KTiCd5 (P3m1)
functional: DFT-r2SCAN
largest atomic moment: 0.66 μB
magnetisation: 0.01 T
size of the spin polarisation at Fermi level: 1 %

TiTaO4 (P-421m)
functional: r²SCAN+U
largest atomic moment: 0.69 μB
magnetisation: 0.00 T
lead of parallel spins over the best other order: -3 meV per magnetic atom

CrTiNb2S4 (P2/c)
functional: r²SCAN+rVV10
largest atomic moment: 3.39 μB
magnetisation: 0.00 T
size of the spin polarisation at Fermi level: 0.00 %
lead of parallel spins over the best other order: -150 meV per magnetic atom

FeCrTe5 (Pnnm)
functional: r²SCAN+rVV10
largest atomic moment: 3.05 μB
magnetisation: 0.00 T
lead of parallel spins over the best other order: -64 meV per magnetic atom

Ca2VO4 (Cmce)
functional: r²SCAN+U
remark: the magnetic order is undecided
largest atomic moment: 0.76 μB
magnetisation: 0.00 T
lead of parallel spins over the best other order: 0.0 meV per magnetic atom

CoInF7 (C2221)
functional: r²SCAN+U+rVV10
remark: the magnetic order is undecided
largest atomic moment: 0.77 μB
magnetisation: 0.11 T
lead of parallel spins over the best other order: 0.0 meV per magnetic atom

AgMg2NiFe2O4(BO3)2 (Pbam)
functional: r²SCAN+U
largest atomic moment: 3.99 μB
magnetisation: 0.00 T
lead of parallel spins over the best other order: -46 meV per magnetic atom

Ba4Mn2TiSnO11 (P42/mmc)
functional: DFT-r2SCAN
largest atomic moment: 3.23 μB
magnetisation: 0.00 T
lead of parallel spins over the best other order: -13 meV per magnetic atom

Sc2Mn3Ni (R-3m)
functional: DFT-r2SCAN
largest atomic moment: 3.35 μB
magnetisation: 0.00 T
size of the spin polarisation at Fermi level: 0.00 %
lead of parallel spins over the best other order: -80 meV per magnetic atom

Ce2Co12P7 (P-6)
functional: DFT-r2SCAN
largest atomic moment: 1.33 μB
magnetisation: 0.33 T
size of the spin polarisation at Fermi level: 51 %
lead of parallel spins over the best other order: 15 meV per magnetic atom

V3Te2Se (Pmma)
functional: r²SCAN+rVV10
largest atomic moment: 2.50 μB
magnetisation: 0.00 T
lead of parallel spins over the best other order: -195 meV per magnetic atom

Fe2(SO4)2(OH)2·7H2O (P1)
functional: r²SCAN+U+rVV10
largest atomic moment: 4.06 μB
magnetisation: 0.00 T
lead of parallel spins over the best other order: -60 meV per magnetic atom

Sc2Zr (P63/mmc)
functional: DFT-r2SCAN
largest atomic moment: 0.30 μB
magnetisation: 0.15 T
size of the spin polarisation at Fermi level: 11 %
lead of parallel spins over the best other order: 10.5 meV per magnetic atom

CaNF (P4/nmm)
functional: DFT-r2SCAN
largest atomic moment: 0.28 μB
magnetisation: 0.00 T
lead of parallel spins over the best other order: -69 meV per magnetic atom

HoCr2O5 (P-1)
functional: r²SCAN+U
remark: 4f moments left out
largest atomic moment: 2.44 μB

Hf2Mn3Si (P63/mmc)
functional: DFT-r2SCAN
remark: the magnetic order is undecided
largest atomic moment: 2.68 μB
magnetisation: 0.19 T
size of the spin polarisation at Fermi level: 2 %
lead of parallel spins over the best other order: -58 meV per magnetic atom